| crystal | space group | functional | remark | formation energy [eV/atom] |
|---|---|---|---|---|
| ZnGa₂SiP₄ | #121 | MACE-MPA-0+D3(BJ) (machine-learned potential) | - | -0.4 |
| L21 NbRu₂Ga | - | r²SCAN | - | -0.6 |
| ZrSiP₂ | #6 | rVV10 | - | -0.7 |
| Ir₄SeS₃F₄ | #160 | PET-MAD-S 1.6+D3(BJ) (machine-learned potential) | - | -0.9 |
| YLaSi₂ (yttrium lanthanum silicide) | #26 | HSE06 | - | -0.9 |
| AlGa₃Sb₄ (aluminum gallium antimonide) | #215 | PBEsol | - | -0.1 |
| LuNbSe₄ (lutetium niobium selenide) | #15 | r²SCAN+SOC | - | -1.2 |
| Sc₄YN₅ (scandium yttrium nitride) | #87 | LDA | doubtful: it includes the strain energy of another functional's geometry | -2.2 |
| YSi₂TaO₈ | #82 | r²SCAN+rVV10 | - | -3.2 |
| Li2BaCaP2 | P-3m1 | LDA | - | -1.1 |
| InPbSb₂ (indium lead antimonide) | #166 | OFR2 | - | 0.0 |
| MgY₂SnO₆ (magnesium yttrium tin oxide) | #148 | HSE06 | doubtful: it includes the strain energy of another functional's geometry | -2.9 |